Simulation summary

Interstitial Ta in zinc-blende carborundum (q = +3, no scattering by free electrons or holes) was studied in r2SCAN + T-matrix and Boltzmann transport (remark: this method missed its lab check on dopants that give free carriers; the defect's scattering is probably a little low; may not be converged in the phonon mesh), where its defect concentration giving Δκ_L/κ_L,0 = −10% at 300 K equals 1.1e+18 per cm³ and its defect concentration giving Δκ_L/κ_L,0 = −50% at 300 K equals 1.8e+19 per cm³.